Calculated properties

compound; system; theory; calculated electronic band gap [eV]; experiment
ferroelectric orthorhombic hafnium dioxide; under biaxial strain of +3% in the (001) plane; HSE06@PBE; 6.30; unstrained HfO2 (monoclinic, P21/c): band gap = 6.0 eV (approximate)